First-principles data

formula & system & theory & remark & segregation energy ΔE_seg from a bulk Ir substitutional site (negative if bound) [eV] \\
\hline
grain-boundary Ru in fcc Ir, S11 (113)[1-10] symmetric tilt boundary & most compressed Ir substitutional site, solute coverage 1/0.86 nm⁻² & r2SCAN meta-GGA & this method missed its lab check & -0.01 \\